First-principles data

| formula | system | functional | remark | saturation coverage, until sites run out or further molecules gain over 0.6 eV less than the first [molecules per nm²] |
|---|---|---|---|---|
| methylated amorphous SiO2 (a model of SiOCH), with 2.8 Si-CH3 and 1.4 OH per nm² | inhibitor layer of phenylphosphonic acid (bound by PhPO3H2 + OH* → PC6H6O3* + H2O), 1.45 nm² cell | ωB97M-V//r2SCAN+rVV10 | r2SCAN+rVV10 missed its lab check on layers' densities and losses; another form might fill its gaps; one patch of a glass that a learned potential made; the slab may have a lower form; this layer may not form | 0.7 |